We ran rev-vdW-DF2 on the band of the O-H stretch of hydrogen-bonded OH bonded to Ga (one mode per cell) at the reacting site before the step O-ZrCl3* + H2O → O-ZrCl2(OH)* + HCl (earlier: ZrCl4 binds at O-H and loses Cl as HCl) on amorphous InGaZnO4 slab bearing 6.9 OH per square nanometer of surface (computational cell 1.2 nm² in area) (remark: not checked against measurements; one small patch, and a learned potential made the glass; other bonds also changed, which the equation doesn't show) and found that its infrared intensity (per cell, field normal to the surface) is 0.8 km/mol.
We ran DFT-PBEsol on the band of the symmetric C-H stretch of CH2 bonded to C and N (mixed with the symmetric C-H stretch of CH3 bonded to C; 2 modes per cell) at the reacting site after the step O-SiMe3* + SiH2(NEt2)2 → O-SiH2(NEt2)* + SiMe3(NEt2) (earlier: SiMe3(NMe2) binds at O-H and loses NMe2 as HNMe2) on OH-terminated α-cristobalite SiO2(101) with 4.9 single Si-OH groups per nm² (computational cell 1.6 nm² in area) (remark: not checked against measurements; the product may have lower forms; rough, from few k-points) and found that its infrared intensity (per cell, summed over both in-plane directions) is 35 km/mol.
When the band of the bend of OH bonded to Al and Hf (one mode per cell) at the reacting site after the step O-H* + HfCl4 → O-HfCl3* + HCl on amorphous Al2O3 with 7.2 OH per nm² (1.1 nm² cell) is calculated with rev-vdW-DF2 (remark: not checked against measurements; one small patch, and a learned potential made the glass; other bonds also changed, which the equation doesn't show; the product may have lower forms), the infrared intensity (per cell, field normal to the surface) is 20 km/mol.
We ran rev-vdW-DF2 on the band of the bend of SiH bonded to two Cl and Si (the higher in wavenumber of 2 such; one mode per cell) at the reacting site after the step SiH2Cl2(g) → SiHCl2* + H* (at the two atoms of one dimer (bare Si and bare Si)) on pristine Si(001)(2×1) (computational cell 2.4 nm² in area) (remark: not checked against measurements; the product may have lower forms) and found that its infrared intensity (per cell, field normal to the surface) is 0.0 km/mol.
When the band of the O-H stretch of OH bonded to Ge (one mode per cell) at the reacting site after the step O-H* + SiMe3(NMe2) → O-SiMe3* + HNMe2 on Ge(100)-2×1 saturated with one OH and one H per dimer (OH groups aligned on one side of the row) (computational cell 1.3 nm² in area) is calculated with r2SCAN+rVV10 (remark: not checked against measurements; the product may have lower forms), the infrared intensity (per cell, field normal to the surface) is 18 km/mol.
We ran rev-vdW-DF2 on the band of the rock of CH2 bonded to C and Rh (one mode per cell) at the reacting site after the step ZnEt2 → ZnEt* + Et* on bare rhodium (111) substrate (computational cell 1.0 nm² in area) (remark: not checked against measurements; the product may have lower forms) and found that its infrared intensity (per cell, field normal to the surface) is 0.0 km/mol.
We ran rev-vdW-DF2 on the band of the umbrella of CH3 bonded to C (one mode per cell) at the reacting site after the step Pt(MeCp)Me3 → Pt(MeCp)Me2* + Me* on Ru(0001), with a quarter layer of O in hcp hollows (2×2) (1.0 nm² cell) (remark: not checked against measurements; the product may have lower forms) and found that its infrared intensity (per cell, field normal to the surface) is 0.3 km/mol.
We ran DFT-PBEsol on the band of the N-H stretch of weakly hydrogen-bonded NH bonded to two Si (one mode per cell) at the reacting site before the step N-HfCl3* + N2H4 → N-HfCl2(NHNH2)* + HCl (earlier: HfCl4 binds at N-H and loses Cl as HCl) on β-Si3N4(0001) surface terminated with 6.0 NH2 and 6.0 NH per nm² (computational cell 1.5 nm² in area) (remark: not checked against measurements; rough, from few k-points) and found that its infrared intensity (per cell, summed over both in-plane directions) is 350 km/mol.
We ran rev-vdW-DF2 on the band of the skeletal bend at Si bonded to three F and Mo (mixed with the Mo-F stretch of F bonded to Mo and Si; the higher in wavenumber of 2 such; one mode per cell) at the reacting site before the step F* + SiF3* → SiF4 (earlier: SiF4 dissociates at its bond to F) on bare molybdenum (110) substrate (computational cell 1.1 nm² in area) (remark: not checked against measurements) and found that its infrared intensity (per cell, field normal to the surface) is 31 km/mol.
We ran rev-vdW-DF2 on the band of the symmetric C-H stretch of CH3 bonded to N (one mode per cell) at the reacting site after the step SiMe3(NMe2) → SiMe3* + NMe2* on pristine hexagonal La2O3(0001) (computational cell 1.2 nm² in area) (remark: not checked against measurements; the product may have lower forms) and found that its infrared intensity (per cell, field normal to the surface) is 19 km/mol.
When the band of the antisymmetric C-H stretch of CH3 bonded to C (3 modes per cell) at the reacting site after the step O-H* + GaEt3 → O-GaEt2* + C2H6 on hydroxylated monoclinic HfO2(-111), with 2.3 terminal OH and 2.3 bridging OH per nm² (1.3 nm² cell) is calculated with DFT-PBEsol (remark: not checked against measurements; the product may have lower forms), the infrared intensity (per cell, field normal to the surface) is 29 km/mol.
We ran rev-vdW-DF2 on the band of the bend of SiH bonded to two Ge and Si (the higher in wavenumber of 2 such; one mode per cell) at the reacting site after the step BH3(g) → BH2* + H* (at the two atoms of one dimer (bare Si and bare Si)) on clean (001) surface of Si0.5Ge0.5, 2×1-reconstructed (computational cell 2.5 nm² in area) (remark: not checked against measurements; the product may have lower forms) and found that its infrared intensity (per cell, field normal to the surface) is 0.0 km/mol.
We ran rev-vdW-DF2 on the band of the skeletal bend at N bonded to two C and two Ir (mixed with the skeletal bend at Ir bonded to 9 Ir and N; the 3rd highest in wavenumber of 3 such; one mode per cell) at the reacting site after the step Hf(NMe2)4 → Hf(NMe2)3* + NMe2* on bare iridium (111) substrate (computational cell 1.0 nm² in area) (remark: not checked against measurements; the product may have lower forms) and found that its infrared intensity (per cell, field normal to the surface) is 0.0 km/mol.
When the band of the bend of NH bonded to three Al (the 2nd highest in wavenumber of 4 such; one mode per cell) at the reacting site after the step N-H* + HfCl4 → N-HfCl3* + HCl on (10-10) surface of AlN with one NH2 group bonded to each outermost aluminum and one hydrogen atom to each outermost nitrogen (computational cell 0.9 nm² in area) is calculated with HSE06-D3(BJ) (remark: not checked against measurements; this method's intensities are noisy here, and weak ones by twofold or more; the product may have lower forms), the infrared intensity (per cell, field normal to the surface) is 8.3 km/mol.